Relaxed structures from a DFT study of the aqueous cleavage of the Si-N bond of SiCl(OH)2-NHSiH3 (a cluster model of nitride with leftover Cl) by F⁻ with NH4⁺; 3 further explicit waters, its parts already together

They can include metastable forms and fragments. Learned potentials proposed many of the starting structures.

The reactants' complex (1 Cl, 1 F, 16 H, 2 N, 5 O and 2 Si atoms, singlet), relaxed in B3LYP-D4 in a continuum of water:
27
pbc="F F F"
O -0.704 0.479 -1.182
Si 0.841 -0.036 -1.274
O 1.374 -0.86 0.01
Cl 1.999 1.712 -1.47
N 1.043 -1.054 -2.616
Si 1.874 -2.578 -2.712
F 1.019 0.081 2.297
N -1.621 -0.111 2.455
O -1.333 2.534 0.321
O 0.77 2.655 2.02
O -2.524 -1.242 0.009
H -0.934 1.295 -0.637
H 1.259 -0.48 0.948
H 0.666 -0.71 -3.501
H 3.281 -2.466 -2.252
H 1.853 -2.998 -4.133
H 1.215 -3.621 -1.886
H -1.98 -0.589 1.596
H -0.563 -0.055 2.422
H -2.01 0.837 2.496
H -1.92 -0.628 3.287
H -0.563 2.655 0.94
H -1.393 3.362 -0.18
H 1.555 2.999 1.566
H 0.942 1.68 2.138
H -1.905 -0.702 -0.534
H -2.242 -2.159 -0.128

The products' complex (1 Cl, 1 F, 16 H, 2 N, 5 O and 2 Si atoms, singlet), relaxed in B3LYP-D4 in a continuum of water:
27
pbc="F F F"
O 2.387 0.419 0.609
Si 1.555 -0.502 1.652
O 0.002 -0.265 1.738
Cl 1.977 -2.516 1.251
N 1.332 0.704 -1.872
Si 1.419 -0.81 -2.744
F 2.3 -0.257 3.07
N -0.975 2.089 0.829
O -1.529 -1.181 3.754
O -1.789 0.876 -1.603
O -1.665 -1.37 -0.069
H 1.993 0.541 -0.319
H -0.957 -0.854 3.01
H 0.374 1.045 -1.743
H 2.847 -1.198 -2.828
H 0.66 -1.819 -1.971
H 0.861 -0.744 -4.121
H -0.578 1.204 1.268
H -1.349 1.831 -0.11
H -0.236 2.792 0.726
H -1.724 2.475 1.412
H -2.08 -1.869 3.352
H 1.88 1.465 -2.282
H -2.679 1.024 -1.954
H -1.825 0.003 -1.132
H -1.177 -2.069 -0.529
H -1.025 -1.013 0.606

An intermediate (1 Cl, 1 F, 16 H, 2 N, 5 O and 2 Si atoms, singlet), relaxed in B3LYP-D4 in a continuum of water:
27
pbc="F F F"
O 1.581 -0.359 1.046
Si 1.112 -1.416 -0.162
O 2.063 -2.739 -0.466
Cl 0.075 -2.695 1.624
N -0.463 -1.241 -0.868
Si -1.84 -2.311 -0.841
F 1.887 -0.515 -1.383
N -1.472 1.103 0.813
O 0.071 0.554 3.163
O -0.264 3.306 -0.45
O 1.122 1.946 -2.377
H 2.095 0.396 0.718
H 1.878 -3.493 0.112
H -0.415 -0.718 -1.746
H -2.724 -2.084 0.326
H -1.492 -3.749 -0.922
H -2.616 -1.962 -2.063
H -1.208 0.288 0.225
H -1.074 1.969 0.376
H -2.492 1.173 0.877
H -1.057 0.975 1.76
H 0.689 0.15 2.509
H 0.533 1.341 3.49
H 0.369 3.749 0.136
H 0.291 2.856 -1.135
H 1.44 1.084 -2.042
H 1.911 2.39 -2.721

An intermediate (1 Cl, 1 F, 16 H, 2 N, 5 O and 2 Si atoms, singlet), relaxed in B3LYP-D4 in a continuum of water:
27
pbc="F F F"
O -0.909 2.209 0.754
Si 0.205 1.048 1.164
O -0.025 -0.548 0.978
Cl -0.546 1.073 3.343
N 0.914 1.198 -0.642
Si 2.56 0.52 -0.969
F 1.664 1.552 1.706
N -0.964 -2.246 2.717
O -0.8 -0.105 -2.711
O -2.503 1.831 -1.595
O -0.19 -2.24 -1.153
H -1.492 2.482 1.48
H -0.321 -0.091 -3.553
H 0.239 0.782 -1.314
H 2.626 0.211 -2.413
H 2.728 -0.701 -0.161
H 3.539 1.561 -0.605
H -1 -3.194 2.334
H -1.913 -2.005 3.014
H -0.408 -1.177 1.725
H -0.393 -2.285 3.564
H -0.58 -0.97 -2.281
H 0.921 2.198 -0.885
H -1.999 2.024 -0.78
H -1.96 1.15 -2.045
H 0.685 -2.629 -1.305
H -0.078 -1.65 -0.367

An intermediate (1 Cl, 1 F, 16 H, 2 N, 5 O and 2 Si atoms, singlet), relaxed in B3LYP-D4 in a continuum of water:
27
pbc="F F F"
O 1.456 -1.961 1.878
Si 1.197 -0.438 1.281
O -0.067 0.038 0.453
Cl 0.161 0.115 3.416
N 2.264 -0.941 -0.294
Si 2.933 0.403 -1.305
F 2.343 0.668 1.651
N -2.59 0.11 1.297
O -0.488 2.658 -0.04
O -3.51 -0.255 -1.391
O -0.852 -0.638 -1.964
H 1.07 -2.099 2.757
H 0.255 2.963 -0.579
H 3.034 -1.552 0.009
H 3.174 -0.137 -2.661
H 1.94 1.491 -1.34
H 4.196 0.823 -0.67
H -3.11 -0.025 0.404
H -2.835 1.013 1.713
H -1.543 0.08 1.069
H -2.829 -0.634 1.958
H -0.286 1.702 0.141
H 1.664 -1.546 -0.868
H -3.991 -1.07 -1.597
H -2.578 -0.422 -1.687
H -0.508 0.034 -2.571
H -0.501 -0.38 -1.06
